DFT results

beta-Ga<sub>2</sub>O<sub>3</sub> in C2/m, monoclinic, Be<sub>Ga</sub>-Sn<sub>Ga</sub> pair, charge state 0, occupying a 4-coordinated and a 6-coordinated Ga site, Cs point symmetry
functional: RPBE at r2SCAN's lattice
interatomic distance d_Be–O from the defect Be, averaged over 3 adjacent O atoms: 1.643 Å